At the r2SCAN molecular dynamics level, the recoil ejection of HfF3 from the surface of (001) face of monoclinic HfO2, reconstructed while bare and then modified by replacing O with 2 F at 2.8 per nm² (collective outward surface-normal recoil of 30.52 eV on HfF3 with its co-shared ligands, 4 Hf-O and 3 F-Hf substrate bonds, Hf 1.60 Å below the highest atom, 1.06 nm² cell, 0 K, one trajectory) shows a kinetic energy of the HfF3 along the normal (at 10.26 fs) of 27.89 eV, a kinetic energy of the HfF3 along the normal (at 21.46 fs) of 23.43 eV, a kinetic energy of the HfF3 along the normal (at 33.05 fs) of 20.02 eV, a kinetic energy of the HfF3 along the normal (at 47.65 fs) of 17.07 eV, a kinetic energy of the HfF3 along the normal (at 61.62 fs) of 14.53 eV and a kinetic energy of the HfF3 along the normal (at 76.5 fs) of 12.10 eV.